Computed values

zinc-blende Ge<sub>0.5</sub>Si<sub>0.5</sub> in F-43m, cubic, Co-on-Si substitution / DD-RSH-CAM (remark: this charge state isn't settled) / distance between Co and its nearest neighbor Ge in the +1 charge state 2.44 Å / distance of the Co atom from the lattice site, charge +1 0.08 Å / distance between Co and its nearest neighbor Ge in the 0 charge state 2.44 Å / distance of the Co atom from the lattice site, charge 0 0.03 Å / distance between Co and its nearest neighbor Ge in the -1 charge state 2.40 Å / distance of the Co atom from the lattice site, charge -1 0.04 Å
α-germanium monotelluride in R3m, rhombohedral, interstitial Co / HSE06 hybrid DFT (remark: this charge state isn't settled) / distance between Co and its nearest neighbor Ge in the +1 charge state 2.62 Å